[harmonic transition-state theory on RPBE//rev-vdW-DF2] splitting of Ir(CO)2* into co-products Ir(CO)* and CO* on the (111) face of iridium: decadic logarithm of the forward rate coefficient in s⁻¹ at 200 °C = 7.8, decadic logarithm of the forward rate coefficient in s⁻¹ at 300 °C = 8.6, decadic logarithm of the forward rate coefficient in s⁻¹ at 400 °C = 9.2, log10 of the site-normalized backward rate constant in s⁻¹ at unit coverages, 300 °C = 9.0